First-principles data

compound	space group	functional	γ_surf [J/m2]
Mo2 Ti1 (12-31) surface	P-3m1	r2SCAN+rVV10	3.12
Ru3 V1 (110) surface	Pm-3m	DFT (PBEsol)	2.96
Al1 Co4 Mn2 Si1 (0001) surface	R-3m	DFT (r2SCAN)	2.65
Ge3 Pt4 Si1 Te4 (10-11) surface	R3	r2SCAN+rVV10	1.10